gadolinium-doped zinc blende Al<sub>0.67</sub>Sc<sub>0.33</sub>N, 12.5 at.% on the cation sublattice, cell and ions relaxed to zero stress, single Al<sub>26</sub>Sc<sub>16</sub>Gd<sub>6</sub>N<sub>48</sub> SQS cell | r2SCAN+rVV10 | effective number of nearest neighbors of Al 4.0 | average first-shell bond length of Al 1.923 Å | effective number of nearest neighbors of Sc 4.0 | average first-shell bond length of Sc 2.086 Å | effective number of nearest neighbors of Gd 4.0 | average first-shell bond length of Gd 2.246 Å
rock salt AlN with Mg on 12.5% of the cation sites and Sn on 12.5% of the cation sites, stress-free, one quasi-random Al36Mg6Sn6N48 cell | r2SCAN+rVV10 | effective number of nearest neighbors of Al 5.8 | average first-shell bond length of Al 2.045 Å | effective number of nearest neighbors of Sn 5.9 | average first-shell bond length of Sn 2.128 Å | effective number of nearest neighbors of Mg 5.9 | average first-shell bond length of Mg 2.140 Å
calcium and titanium co-doped AlN, hexagonal BN-like polymorph with planarity enforced, 16.7% and 16.7% of cation sites respectively, cell and ions relaxed to zero stress, single Al<sub>32</sub>Ca<sub>8</sub>Ti<sub>8</sub>N<sub>48</sub> SQS cell | r2SCAN+rVV10 | effective number of nearest neighbors of Al 4.4 | average first-shell bond length of Al 1.966 Å | effective number of nearest neighbors of Ca 4.9 | average first-shell bond length of Ca 2.242 Å | effective number of nearest neighbors of Ti 4.5 | average first-shell bond length of Ti 1.987 Å
layered hexagonal Al<sub>0.75</sub>Sc<sub>0.25</sub>N alloyed with La (16.7% of the cation sublattice), flat layers imposed, epitaxially strained to the (0001) plane of the wurtzite phase at +2% biaxial strain, single Al<sub>28</sub>Sc<sub>12</sub>La<sub>8</sub>N<sub>48</sub> SQS | r2SCAN+rVV10 | effective number of nearest neighbors of Al 3.6 | average first-shell bond length of Al 1.902 Å | effective number of nearest neighbors of La 4.2 | average first-shell bond length of La 2.338 Å | effective number of nearest neighbors of Sc 4.2 | average first-shell bond length of Sc 2.092 Å
indium-doped wurtzite Al<sub>0.67</sub>Sc<sub>0.33</sub>N (4.17% of cation sites), cell and ions relaxed to zero stress, single Al<sub>30</sub>Sc<sub>16</sub>In<sub>2</sub>N<sub>48</sub> SQS cell | r2SCAN+rVV10 | effective number of nearest neighbors of Al 4.0 | average first-shell bond length of Al 1.909 Å | effective number of nearest neighbors of Sc 4.0 | average first-shell bond length of Sc 2.076 Å | effective number of nearest neighbors of In 4.0 | average first-shell bond length of In 2.133 Å
boron-doped wurtzite Al<sub>0.67</sub>Sc<sub>0.33</sub>N (8.33% of cation sites), (0001) layer biaxially strained by -1%, one Al<sub>28</sub>Sc<sub>16</sub>B<sub>4</sub>N<sub>48</sub> quasirandom cell, no configurational averaging | r2SCAN+rVV10 | effective number of nearest neighbors of Al 4.0 | average first-shell bond length of Al 1.894 Å | effective number of nearest neighbors of Sc 4.0 | average first-shell bond length of Sc 2.079 Å | effective number of nearest neighbors of B 2.9 | average first-shell bond length of B 1.504 Å
magnesium and hafnium co-doped AlN, hexagonal BN-like polymorph with planarity enforced, 8.33% and 8.33% of cation sites respectively, cell and ions relaxed to zero stress, single Al<sub>40</sub>Mg<sub>4</sub>Hf<sub>4</sub>N<sub>48</sub> SQS cell | r2SCAN+rVV10 | effective number of nearest neighbors of Al 4.5 | average first-shell bond length of Al 1.953 Å | effective number of nearest neighbors of Mg 4.9 | average first-shell bond length of Mg 2.081 Å | effective number of nearest neighbors of Hf 4.8 | average first-shell bond length of Hf 2.072 Å
zinc and tantalum co-doped AlN, hexagonal BN-like polymorph with planarity enforced, 16.7% and 8.33% of cation sites respectively, cell and ions relaxed to zero stress, single Al<sub>36</sub>Zn<sub>8</sub>Ta<sub>4</sub>N<sub>48</sub> SQS cell | r2SCAN+rVV10 | effective number of nearest neighbors of Al 4.5 | average first-shell bond length of Al 1.949 Å | effective number of nearest neighbors of Zn 4.5 | average first-shell bond length of Zn 2.063 Å | effective number of nearest neighbors of Ta 4.7 | average first-shell bond length of Ta 2.003 Å
polar o-ZrO<sub>2</sub> co-doped on the cation sublattice with Al (6.25%) and W (3.12%), cell and ions relaxed to zero stress, single Zr<sub>29</sub>Al<sub>2</sub>WO<sub>64</sub> SQS cell | r2SCAN+rVV10 | effective number of nearest neighbors of Al 5.5 | average first-shell bond length of Al 1.947 Å | effective number of nearest neighbors of Zr 6.4 | average first-shell bond length of Zr 2.133 Å | effective number of nearest neighbors of W 5.4 | average first-shell bond length of W 1.896 Å
antipolar Pbca-HfO<sub>2</sub> with 6.25% of the host cations replaced by aluminum and 1.56% of the oxygen sites left vacant to compensate, epitaxially strained to the (001) plane of the polar phase at +2% biaxial strain, in its own lowest-energy orientation, single Hf<sub>30</sub>Al<sub>2</sub>O<sub>63</sub> SQS | r2SCAN+rVV10 | effective number of nearest neighbors of Al 5.0 | average first-shell bond length of Al 1.931 Å | effective number of nearest neighbors of Hf 6.7 | average first-shell bond length of Hf 2.140 Å | effective number of nearest neighbors of O 3.3 | average first-shell bond length of O 2.124 Å
rock-salt Al<sub>0.75</sub>Sc<sub>0.25</sub>N with 12.5% Zr substitution and 4.17% compensating cation vacancies (both per cation site), cell and ions relaxed to zero stress, single Al<sub>28</sub>Sc<sub>12</sub>Zr<sub>6</sub>N<sub>48</sub> SQS cell | r2SCAN+rVV10 | effective number of nearest neighbors of Al 5.7 | average first-shell bond length of Al 2.067 Å | effective number of nearest neighbors of Sc 5.8 | average first-shell bond length of Sc 2.178 Å | effective number of nearest neighbors of Zr 5.8 | average first-shell bond length of Zr 2.168 Å
hexagonal wurtzite AlN having Be on 12.5% of its cation sites and compensating vacancies on 4.17% of its N sites, cell and ions relaxed to zero stress, single Al<sub>42</sub>Be<sub>6</sub>N<sub>46</sub> SQS cell | r2SCAN+rVV10 | effective number of nearest neighbors of Al 3.9 | average first-shell bond length of Al 1.882 Å | effective number of nearest neighbors of Be 3.1 | average first-shell bond length of Be 1.712 Å | effective number of nearest neighbors of N 3.9 | average first-shell bond length of N 1.857 Å